r²SCAN ΔSCF on r²SCAN+rVV10 geometries predicts that a surface Hf atom (bonded to 4 O and 2 F, and to N of the adsorbate; 1.1 Å below the adsorbate-free surface's top heavy atom) beside intact adsorbed N2 on fluorinated monoclinic HfO2(001), with 7.6 bridging F per nm² (coverage 0.95 per nm²) (remark: its lab check passed, but had no case like this; one of several forms of this termination; the surface is metastable, as it has a lower form; its calibration, in a metal, may not carry over; less sure for a transition metal in a compound) has a Hf 4f7/2 binding energy (referenced to the vacuum level of the adsorbate-free surface, calibrated to one measured line) of 22.78 eV.